DFT results

According to PBEsol on HSE06 geometries, Zn on Al's site next to Zn on Al's site in alpha-Al2O3 (R-3c) (charge -1, spin 1/2, about C1 symmetry, nucleus: Zn with 6 O at 1.93 to 2.16 Å, part of the defect, 1.96 Å from the atom with the most spin) (remark: HSE06, which gave the structure, may spread the hole too far) has a ⁶⁷Zn quadrupolar coupling constant C<sub>Q</sub> of 18.6 MHz and a spin density integrated over the atom's Voronoi cell of 0.070 electrons.
At the RPBE + harmonic transition-state theory on rescaled rev-vdW-DF2 geometries and vibrations level, outward diffusion of N at the Si-terminated tetragonal WSi2(112) surface (the most weakly bound atom of an adsorbed layer of 4.8 N atoms/nm² (4 per cell), with the others left on the surface, from its most stable site up to 2.15 Å deep to that on the surface) (remark: not checked against measurements; the saddle leads to a state with a displaced host atom) shows a log₁₀[k(200 °C)/s⁻¹] of 11.8, a log₁₀[k(300 °C)/s⁻¹] of 11.9 and a log₁₀[k(400 °C)/s⁻¹] of 12.1.
At the RPBE on r2SCAN geometries level, Zn on N's site in V2N (P-31m) (the lowest of the inequivalent sites, rich limits set by the pure elements or spontaneous vacancies, ignoring other compounds) (remark: not checked against measurements) shows a Zn impurity formation energy in the V-rich limit, referenced to bulk Zn of 3.86 eV and a Zn impurity formation energy in the N-rich limit, referenced to bulk Zn of 6.41 eV.
According to HSE06 on r2SCAN geometries, an O atom (bonded to 3 In and 1 Ga at 1.85 to 2.40 Å) in non-crystalline In–Ga–Zn oxide with [In]:[Ga]:[Zn] = 10:1:1 (defect-free, quenched sample 6) (remark: such values missed their lab check; a learned potential made the glass) has a ¹⁷O quadrupole coupling constant (C_Q) of -2.86 MHz.
According to HSE06 on r2SCAN geometries, He interstitial at the 90° Shockley partial dislocation in Ge (Fd-3m) (Burgers vector 1/6⟨112⟩, line along ⟨110⟩, glide plane (111), core structure: glide set, with the single-period reconstruction, one defect per 16.1 Å of line) (remark: the same calculation in r2SCAN missed its lab check in Si; the clean core has a lower form, which was corrected for; an electronic state is unsure) has an E<sub>b</sub> to the dislocation (E<sub>b</sub> > 0 attractive), E<sub>F</sub> − E<sub>VBM</sub> = 0.04 eV of 0.32 eV and an E<sub>b</sub> to the dislocation (E<sub>b</sub> > 0 attractive), E<sub>F</sub> − E<sub>VBM</sub> = 0.61 eV of 0.32 eV.
According to rev-vdW-DF2, the band of the torsion of CH3 bonded to C (mixed with the skeletal bend at N bonded to two C and Hf; 2 modes per cell) at the reacting site after the step O-H* + Hf(NEt2)4 → O-Hf(NEt2)3* + HNEt2 on α-cristobalite SiO<sub>2</sub>(101) with a single-silanol density of 4.9 nm⁻² (1.6 nm² cell) (remark: such values missed their lab check in r2SCAN+rVV10; the product may have lower forms; less sure, as it couples to atoms that were held) has a mean harmonic wavenumber weighted by IR intensity of 304 cm^-1.
At the r2SCAN+rVV10 level, polar orthorhombic (Pca21) ZrO2 with Sr on 3.12% of the cation sites and Mo on 3.12% of the cation sites (stress-free, one quasi-random Zr30SrMoO64 cell, uniform polarization reversal with oxygen crossing the cation planes, through Pbcm) (remark: not checked against measurements) shows a ferroelectric switching energy barrier of 123.1 meV per formula unit, a ΔE between final and initial polarization states, E<sub>final</sub> − E<sub>initial</sub>, with dopants kept on their original sites of 1.0 meV per formula unit and a spontaneous polarisation along c, taken as half the switched charge of 67.5 μC/cm².
At the LAK on r2SCAN geometries level, Pb-substituted 3C-SiC (F-43m) at a doping level of 1.5×10²¹ atoms/cm³ (3.12% of Si lattice positions) (periodic array of neutral dopants, at the undoped r2SCAN lattice, no spin-orbit coupling) (remark: the same calculation in HSE06 missed its lab check) shows a calculated change in the gap between the host-like VBM and CBM on doping of -0.023 eV.
According to DFT-PBEsol, Ga/V co-doped tetragonal ZrO<sub>2</sub> (P42/nmc) with 9.38% Ga and 9.38% V on the cation sites (stress-free, one quasi-random Zr26Ga3V3O64 cell) (remark: not checked against measurements; the tetragonal cell is distorted, and is tetragonal only on average) has a calculated band gap E<sub>g</sub> (counting any defect levels) of 2.2 eV.
According to DFT-r2SCAN, Mn migration by the vacancy mechanism in IrAl (Pm-3m) (on Ir's site, paired with a vacancy of Ir) (remark: not checked against measurements; the ideal crystal is unstable in this method; may not be converged with the cell's size) has an E<sub>b</sub>(solute–vacancy), with E<sub>b</sub> > 0 for attraction of -0.27 eV.
According to PBEsol ΔSCF on r2SCAN+rVV10 geometries, a surface Si atom (bonded to 3 Si, and to Cl of the adsorbate; 1.2 Å below the adsorbate-free surface's top heavy atom) beside reacted MoO2Cl2 (split into ClMoO2 (on Si) and Cl (on Si)) on (2×2) adatom and rest-atom reconstruction of bare Si(111) (coverage 0.65 per nm²) (remark: its lab check passed, but had no case like this; the real surface's full reconstruction is left out; other products may be lower; less sure, as electrons probably drifted into a level that the hole pulls down) has a BE(Si 2p3/2) relative to E<sub>vac</sub> of the surface prior to adsorption (single-line experimental calibration) of 105.00 eV and a XPS chemical shift of Si 2p3/2 from the substrate component of 0.77 eV.
At the optB86b-vdW on r2SCAN geometries level, a Mg atom occupying an Al lattice site (MgAl) in Mo<sub>3</sub>Al (Pm-3n) (rich limits set by the pure elements or spontaneous vacancies, ignoring other compounds) (remark: not checked against measurements) shows a Mg impurity formation energy in the Mo-rich limit, referenced to bulk Mg of 0.87 eV and a Mg impurity formation energy in the Al-rich limit, referenced to bulk Mg of 1.78 eV.
At the HSE06 (relaxed in HSE06) level, interstitial O in amorphous Ga-Zn oxide (Ga:Zn = 1:1) (remark: a learned potential made the glass; not checked against measurements; it may sooner change its charge at most sites; a lower hop is often missed) shows a standard deviation over sites of the lowest single-hop barrier (charge 0, the O-O bond passes to another pair of O) of 0.18 eV.
According to DFT-r2SCAN, an O atom (bonded to 1 In and 2 Ga; 2.38 Å from the defect) at an O vacancy (charge 0; the missing O was bonded to 3 Ga; nearest metals Ga at 1.5 Å, In at 2.2 Å, Ga at 2.8 Å, Ga at 2.9 Å and Ga at 3.4 Å) in amorphous InGaO_x (In/Ga = 1/2) (remark: not checked against measurements; a learned potential made the glass; with the core hole its sign may differ) has an initial-state ΔBE(O 1s) vs. the O mean in the defect-free film of 0.22 eV and an O 1s BE shift (initial state only, same atom, defective minus pristine) of -0.06 eV.
At the DFT-r2SCAN level, BAs (F-43m) (in uniaxial strain normal to (100), lateral lattice held) shows a length of the most stretched B–As bond at 33% tensile strain of 2.323 Å, a length of the most stretched B–As bond at 36% tensile strain of 2.348 Å and a length of the most stretched B–As bond at 39% tensile strain of 2.373 Å.
According to DFT-r2SCAN, Mn-substituted ZnO (P63mc, Zn-site dopant fraction 2.78%, dopant concentration 1.2×10²¹ cm⁻³) (periodic array of neutral dopants, at the undoped r2SCAN lattice, no spin-orbit coupling) (remark: not checked against measurements) has a shift of the valence band maximum on doping, referenced to the host atomic cores of -0.054 eV, a valence-band-edge spectral weight after doping of 82 %, a projection of the VBM state onto Mn of 1.6 %, a difference in valence band edge energy between spin channels (minority minus majority) of 0.046 eV, a doping-induced conduction band edge shift (aligned at the host cores) of 0.032 eV and a retained spectral weight at the conduction band minimum (CBM) of 99 %.
According to DFT-r2SCAN, O segregant at the Σ11 (113)[1-10] STGB in fcc Au (most stable site, one solute atom per 0.71 nm²) has a solute-to-nearest-Au distance for the O solute of 2.18 Å, a QTAIM charge of the O solute of -0.89 e and a V<sub>Voronoi</sub> of the O solute of 13.7 Å3.
According to PBEsol ΔSCF on r2SCAN geometries, an O atom (bonded to 1 W at 2.10 Å and 2 Hf at 2.13 to 2.17 Å; 2.5 Å from the defect's centre; 2.2 Å into the monoclinic HfO2(010) from the electrode's outer plane) at an O vacancy (3.9 Å into the monoclinic HfO2(010) from the electrode's outer plane) in a stack of metal-insulator-metal stack (monoclinic HfO<sub>2</sub>(010), W(110) electrodes, O excess of 5.6 atoms/nm²) (remark: atoms' shifts narrowly missed their lab check; one small model of the interface; includes a wider rearrangement of the stack; the oxide's binding energies are probably too high) has an O 1s XPS peak position in binding energy (E<sub>F</sub> = 0, calibrated to one measured peak) of 530.25 eV.
According to PBE0-D3(BJ)/SMD//B3LYP-D4, the reaction of S(O)<sub>2</sub>(OH)(OOH) with Ge(OH)<sub>3</sub>(SiH<sub>3</sub>) in water to give H<sub>2</sub>SO<sub>4</sub> and Ge(OH)<sub>3</sub>(OSiH<sub>3</sub>) (undissociated molecules at 1 mol/L in pure water, no explicit solvent) (remark: checked against only a few measurements) has a reaction Gibbs energy Δ<sub>r</sub>G at 25 °C of -447.0 kJ/mol.
At the DFT-r2SCAN level, an O atom (bonded to 1 In and 3 Ga at 1.88 to 2.39 Å) in non-crystalline In–Ga–Zn oxide with [In]:[Ga]:[Zn] = 1:3:2 (defect-free, quenched sample 8) (remark: such values missed their lab check; a learned potential made the glass) shows a ¹⁷O quadrupole coupling constant (C_Q) of 3.13 MHz and an asymmetry parameter η of the electric field gradient tensor of 0.78.
At the DFT-PBEsol level, the band of the rock of NH2 bonded to Si (mixed with the bend of CH bonded to two C and Ru; 2 modes per cell) at the reacting site after the step N-H* + RuCp2 → N-Ru(C5H5)* + CpH on (0001) surface of β-Si<sub>3</sub>N<sub>4</sub> bearing 6.0 NH<sub>2</sub> and 6.0 NH per square nanometer (1.5 nm² cell) (remark: not checked against measurements; the product may have lower forms) shows an IR intensity per cell with the field normal to the surface of 38 km/mol.
At the HSE06 on r2SCAN geometries level, a Zn atom (bonded to 3 O; 3.45 Å from the defect) at an O vacancy holding one H (charge -1; as H on metal; the missing O was bonded to 4 Zn; nearest metals Zn at 1.6 Å, Zn at 1.8 Å, Zn at 2.1 Å, Zn at 2.3 Å and Zn at 3.1 Å) in amorphous GaZnO_x (Ga/Zn = 1/5) (remark: such values missed their lab check; a learned potential made the glass; it may ionize in a larger cell; metals trap two of the electrons, and in HSE06 such forms are almost never as stable as charge +1) shows a ⁶⁷Zn quadrupole coupling constant (C_Q) of 50.5 MHz.
At the harmonic transition-state theory on RPBE//rev-vdW-DF2 level, the reaction Rh(MeCp)(chd)* → Rh(cyclo[CH2CHCHCHCHCH])(MeCp)* + H* on Rh(211) precovered with 1.7 (MeCp) per nm² (1.78 nm² cell, chd: 1,3-cyclohexadiene) (remark: the layer has a lower arrangement that the search missed; the barrier may be too high, as the path starts above the reactants' lowest state; the saddle has no imaginary mode on a rigid slab; DFT didn't follow the whole path; may be too fast, as any rise to the separated fragments isn't counted) shows a log10 γ (reaction probability per gas-phase collision with the surface, no blocking by the layer, 300 °C) of -27.9.
According to DD-r2SCAN, Pt on C's site in C (Fd-3m) (net spin 0 μB at charge +2 and 1 μB at charge +1) (remark: such values missed their lab check) has a classical (Franck-Condon) emission energy for radiative electron capture at charge +2 of 4.02 eV, a Franck-Condon photoionization energy for electron release from charge +1 of 4.58 eV, a vertical emission energy for recombination of a valence band hole with the defect in charge state +1 of 1.01 eV and an optical ionization energy (vertical) for hole detrapping from charge +2 of 1.57 eV.
At the DFT-r2SCAN level, interstitial H in amorphous In-Mg-Zn oxide (In:Mg:Zn = 3:1:2) (charge -1, as a hydroxyl whose O is bonded to In at 2.18 Å, In at 2.24 Å, In at 2.27 Å, with the next O 1.76 Å from H) (remark: a learned potential made the glass; this method's wavenumbers just missed their lab check) shows an O-H stretching vibration wavenumber without anharmonic correction of 3304 cm^-1, an O–H bond length of 0.983 Å and a net atomic charge of H from Bader analysis of 0.60 e.
According to RPBE on rescaled r2SCAN geometries, a free-standing 0.56 nm diameter [111] nanowire of OsSi (Pm-3m) (10 atoms per repeat, as Os5Si5) (remark: this method missed its lab check on elements' work functions; partly reconstructed from the ideal cut) has a work function Φ of 4.71 eV.
At the rev-vdW-DF2 level, the reaction Ru(C2H5)Cp(CO)2* → RuCp(CO)2* + C2H5* on Ru(0001) precovered with 3.1 C2H5 per nm² (1.59 nm² cell) (remark: this method missed its lab check on clean surfaces' barriers; the barrier may be too high, as the path starts above the reactants' lowest state; any barrier to entering the layer is left out) shows a transition-state energy referenced to the vapour-phase reactant of -1.84 eV.
At the transition-state theory on HSE06-D3(BJ)//r2SCAN+rVV10 level, the ligand transfer F* + GaCl3 → Cl* + GaFCl2, which hands Cl to a top La atom (originally bonded to 9 F) on LaF3(0001) (1.33 nm² cell) (remark: r2SCAN+rVV10 missed its lab check on barriers; a higher saddle may lie on the way; a lower path may exist; the products lie above the transition state) shows a log10 of the surface reaction rate constant in s⁻¹ at 150 °C, from the adsorbed state of -1.2, a log10 of the surface reaction rate constant in s⁻¹ at 250 °C, from the adsorbed state of 1.4 and a log10 of the surface reaction rate constant in s⁻¹ at 350 °C, from the adsorbed state of 3.1.
According to ωB97X-D3(BJ), the product complex of the gas-phase reaction CoCp2 + SiF(OSiH3)3 → CoCpF + Si(OSiH3)3(cyclo[CHCHCHCHCH]) (doublet; second reactant: a molecular model of a fluoride; surface modeled: silica) has an entropy minus the summed entropies of the isolated reactants, all at 1 bar and 298 K of -200.2 J/(mol K), a Hirshfeld fragment charge (first reactant) of 0.32 e and a net spin population on the first reactant fragment of 0.97.
At the PBEsol ΔSCF on r2SCAN+rVV10 geometries level, a C atom (bonded to 3 H, and to 2 Mo of the surface) of intact adsorbed AlHMe2 on clean Mo(110) (coverage 0.89 per nm²) (remark: not checked against measurements; partly dissociated, with a bond stretched by over 18%; at best metastable, as a reacted form is lower) shows a core-level C 1s binding-energy shift (relative to C bonded to 3 H and Al in gaseous AlHMe2, after adding the adsorbate-free surface's work function) of -0.84 eV.
According to r2SCAN ΔSCF, an O atom (neighbours Ga at 1.82 Å (which has 4 O), Ga at 1.88 Å (4 O), Zn at 2.03 Å (5 O); 3.13 Å from the defect) at an O vacancy (charge 0; the missing O was bonded to 2 Ga and 1 Zn; nearest metals Ga at 1.6 Å, Ga at 1.9 Å, Zn at 2.6 Å, Ga at 3.0 Å and Ga at 3.1 Å) in amorphous In-Ga-Zn oxide (In:Ga:Zn = 1:2:1) (remark: not checked against measurements; a learned potential made the glass) has an O 1s core-level binding energy shift relative to the O average in the defect-free film of 0.16 eV.
According to rev-vdW-DF2//r2SCAN+rVV10, the reaction Ga* + 3 F* + 2 C2H6(g) → GaF(C2H5)2(g) + 2 HF(g) at the added Ga atom (originally bonded to 6 F) on GaF<sub>3</sub>(01-12) with a single extra GaF<sub>3</sub> formula unit (2.01 nm² cell) (remark: r2SCAN+rVV10 missed its lab check on which materials etch) has a ΔE<sub>rxn</sub> per atom removed (overall reaction) of 3.74 eV.